DFT results

Calculations on the gas-phase reaction Nb(NMe2)5 + H2 → NbH(NMe2)4 + HNMe2 with CCSD(T)//PBE0-D3(BJ) (remark: not checked against measurements) yield a reaction enthalpy at 298 K of 61.6 kJ/mol.

With ωB97M-V//PBE0-D3(BJ), we obtain for the gas-phase reaction Ga(iPr)Cl2 → GaHCl2 + propene (remark: not checked against measurements) a reaction enthalpy at 298 K of 108.8 kJ/mol, a Gibbs energy of reaction at 298 K and 1 bar of 61 kJ/mol, a Gibbs energy of reaction at 500 K and 1 bar of 27 kJ/mol and a Gibbs energy of reaction at 700 K and 1 bar of -7 kJ/mol.

With PBE0-D3(BJ)//ωB97X-D3(BJ), we obtain for gas-phase abstraction from TaF₅ by SiCl₃ to form TaF₄ and SiCl₃F (remark: the same calculation in ωB97M-V missed its lab check on transition metals' reaction enthalpies; strong spin-orbit coupling is left out) a reaction enthalpy at 298 K of -55.0 kJ/mol.

With RPBE//PBE0-D3(BJ), we obtain for the gas-phase reaction Ti(N(CH3)2)2Cl2 → Ti(N(CH3)2)2Cl + Cl (remark: not checked against measurements) a reaction enthalpy at 298 K of 421.8 kJ/mol.

With r2SCAN-D4//ωB97X-D3(BJ), we obtain for gas-phase abstraction from ReCl₅ by SiH₃ to form ReCl₄ and SiH₃Cl (remark: the same calculation in ωB97M-V missed its lab check on transition metals' reaction enthalpies; strong spin-orbit coupling is left out) a reaction enthalpy at 298 K of -164.3 kJ/mol.

Calculations on the gas-phase reaction Mg(NHMe)2 → MgH(NHMe) + HN=CH2 with CCSD(T)//PBE0-D3(BJ) (remark: not checked against measurements) yield a reaction enthalpy at 298 K of 147.4 kJ/mol.

Calculations on gas-phase ligand exchange between TiI₄ and BH₃ to form TiHI₃ and BH₂I with CCSD(T)//ωB97X-D3(BJ) (remark: not checked against measurements) yield a reaction enthalpy at 298 K of 104.5 kJ/mol.

Calculations on the gas-phase reaction Al(acac)Cl2 → Al(acac)Cl + Cl (acac: acetylacetonate) with optB88-vdW//PBE0-D3(BJ) (remark: not checked against measurements) yield a reaction enthalpy at 298 K of 507.2 kJ/mol.

With CCSD(T)//PBE0-D3(BJ), we obtain for the gas-phase reaction CH2CHOH → C2H2 + H2O (remark: not checked against measurements) a reaction enthalpy at 298 K of 111.3 kJ/mol.

Calculations on the gas-phase reaction In(NEtMe)3 + HF → InF(NEtMe)2 + HNEtMe with ωB97M(2)//PBE0-D3(BJ) (remark: not checked against measurements) yield a reaction enthalpy at 298 K of -69.5 kJ/mol.

Calculations on the gas-phase reaction SiH3CH2CHCH2 → CH3CHCH2 + SiH2 with PBE0-D3(BJ) (remark: not checked against measurements) yield a reaction enthalpy at 298 K of 236.6 kJ/mol and a reaction entropy at 298 K and 1 bar of 149 J/(mol K).

With r2SCAN-D4//PBE0-D3(BJ), we obtain for the gas-phase reaction SiH3CH3 → CH4 + SiH2 (remark: not checked against measurements) a reaction enthalpy at 298 K of 239.8 kJ/mol.

Calculations on the gas-phase reaction SbH2(OiPr) → SbH + iPrOH with r2SCAN-D4//PBE0-D3(BJ) (remark: not checked against measurements) yield a reaction enthalpy at 298 K of 93.7 kJ/mol.

With CCSD(T)//ωB97X-D3(BJ), we obtain for the abstraction reaction Al(CH₃)₂Cl + H → Al(CH₂)(CH₃)Cl + H₂ in the gas phase a reaction enthalpy at 298 K of -23.8 kJ/mol.

Calculations on the gas-phase reaction C6H5NH2 + cyclo[OSiH2OSiH2OSiH2] → C6H5NHSiH2OSiH2OSiH2OH (second reactant: a molecular model of a siloxane ring of three Si; surface modeled: silica) with PW6B95-D3(BJ)//ωB97X-D3(BJ) (remark: not checked against measurements) yield a reaction enthalpy at 298 K of 6.2 kJ/mol.

Calculations on the gas-phase reaction CHCCHCCCHCHO → CHCCHCCCHCO + H with rev-vdW-DF2//PBE0-D3(BJ) (remark: not checked against measurements) yield a reaction enthalpy at 298 K of 310.2 kJ/mol.

Calculations on the gas-phase reaction TaO(NMe2)3 → Ta(O)H(NMe2)2 + MeN=CH2 with r2SCAN-D4//PBE0-D3(BJ) (remark: not checked against measurements) yield a reaction enthalpy at 298 K of 191.6 kJ/mol.

Calculations on the silyl-transfer reaction NbBr₅ + SiH₄ → Nb(SiH₃)Br₄ + HBr in the gas phase with PBE0-D3(BJ)//ωB97X-D3(BJ) (remark: not checked against measurements) yield a reaction enthalpy at 298 K of 83.5 kJ/mol.

With ωB97M-V//PBE0-D3(BJ), we obtain for the gas-phase reaction Ru(EtCp)2 + H2O → Ru(EtCp)(OH) + EtCpH (remark: not checked against measurements) a reaction enthalpy at 298 K of 271.2 kJ/mol, a Gibbs energy of reaction at 298 K and 1 bar of 251 kJ/mol, a Gibbs energy of reaction at 500 K and 1 bar of 237 kJ/mol and a Gibbs energy of reaction at 700 K and 1 bar of 224 kJ/mol.

With CCSD(T)//PBE0-D3(BJ), we obtain for the gas-phase reaction SiCl4 → SiCl3 + Cl a reaction enthalpy at 298 K of 452.2 kJ/mol.

With CCSD(T)//ωB97X-D3(BJ), we obtain for gas-phase ligand exchange between GaF₃ and TiCl₄ to form GaClF₂ and TiCl₃F (remark: not checked against measurements) a reaction enthalpy at 298 K of -49.3 kJ/mol.

Calculations on the gas-phase reaction N2H4 → 2 NH2 with rev-vdW-DF2//PBE0-D3(BJ) (remark: not checked against measurements) yield a reaction enthalpy at 298 K of 286.4 kJ/mol.

Calculations on the gas-phase reaction AlH2(NiPr2) → AlH2(NHiPr) + propene with CCSD(T)//PBE0-D3(BJ) (remark: not checked against measurements) yield a reaction enthalpy at 298 K of 58.2 kJ/mol.

Calculations on the formation of NiH(SiHCl₂)(CO)₃ from Ni(CO)₃ and SiH₂Cl₂ by gas-phase oxidative addition with CCSD(T)//ωB97X-D3(BJ) (remark: the same calculation in ωB97M-V missed its lab check on transition metals' reaction enthalpies; the bond is only partly broken in the product) yield a reaction enthalpy at 298 K of -48.3 kJ/mol.

With ωB97M(2)//PBE0-D3(BJ), we obtain for the gas-phase reaction SiBr3N(CH3)2 → SiBr2N(CH3)2 + Br (remark: not checked against measurements) a reaction enthalpy at 298 K of 380.6 kJ/mol.

Calculations on gas-phase ligand exchange between SiCl₄ and BH₃ to form SiHCl₃ and BH₂Cl with ωB97M-V//ωB97X-D3(BJ) (remark: not checked against measurements) yield a reaction enthalpy at 298 K of -10.7 kJ/mol, a Gibbs energy of reaction at 100 °C and 1 bar of -21.6 kJ/mol, a Gibbs energy of reaction at 200 °C and 1 bar of -24.3 kJ/mol, a Gibbs energy of reaction at 300 °C and 1 bar of -27.0 kJ/mol and a Gibbs energy of reaction at 400 °C and 1 bar of -29.6 kJ/mol.

With PW6B95-D3(BJ)//ωB97X-D3(BJ), we obtain for gas-phase ligand exchange between In(CH₃)₃ and SiH₂Cl₂ to form InH(CH₃)₂ and SiHCl₂CH₃ (remark: not checked against measurements) a reaction enthalpy at 298 K of -38.7 kJ/mol.

With optB88-vdW//PBE0-D3(BJ), we obtain for the gas-phase reaction Al(N(CH3)2)(CH3)2 → Al(N(CH3)2)(CH3) + CH3 (remark: not checked against measurements) a reaction enthalpy at 298 K of 329.1 kJ/mol.

Calculations on the gas-phase reaction CrO2Cl2 + HF → CrO2FCl + HCl with r2SCAN-D4//PBE0-D3(BJ) (remark: not checked against measurements) yield a reaction enthalpy at 298 K of 1.0 kJ/mol.

With CCSD(T)//PBE0-D3(BJ), we obtain for the gas-phase reaction Si(CH3)3(OC(CF3)(CHC(CF3)(O))) → Si(CH3)(OC(CF3)(CHC(CF3)(O))) + C2H6 (remark: not checked against measurements; a ground state's spin is unsure) a reaction enthalpy at 298 K of 181.6 kJ/mol.

With PBE0-D3(BJ), we obtain for the gas-phase reaction CHCCHO → CHCCO + H a reaction enthalpy at 298 K of 342.4 kJ/mol and a reaction entropy at 298 K and 1 bar of 114 J/(mol K).

With ωB97M-V//PBE0-D3(BJ), we obtain for the gas-phase reaction Al(CH3CH(CH3)O)Cl2 → AlCl2 + CH3CH(CH3)O (remark: not checked against measurements) a reaction enthalpy at 298 K of 478.5 kJ/mol.